Computed values

1. Cd1 Mg3 S4 in Amm2: GGA-PBEsol mass per unit volume 2.698 g/cm³, average nearest-neighbor distance ⟨dNN⟩ 2.443 Å, unit cell dimension a 4.092 Å, lattice parameter b 9.661 Å, length of lattice vector c 9.763 Å, S-site bond length averaged over the 4 nearest neighbours 2.468 Å